compound, space group, case, theory, result
AgBSe2, -, sheet, DFT-HSE06, VBM depth below vacuum 6.09 eV
lutetium pyrosilicate, P21/c, -, SevenNet-l3i5 (machine-learned potential), B0 144 GPa